Computed values

Compound & System & Method & Remark & Stable charge state at the VBM of amorphous Si$_3$N$_4$ [e] & Defect charge state with the Fermi level at the conduction band edge of amorphous Si$_3$N$_4$ [e] \\
\hline
an N vacancy near the interface of SiO2 on Si3N4 (model 2) & 0.4 Å into the amorphous SiO2 from interface 2, at a site bonded to 3 Si & HISS & one site in one model; shallow levels aren't counted; includes a wider rearrangement of the stack; the defect moves or rebonds away from this site & 1 & -1 \\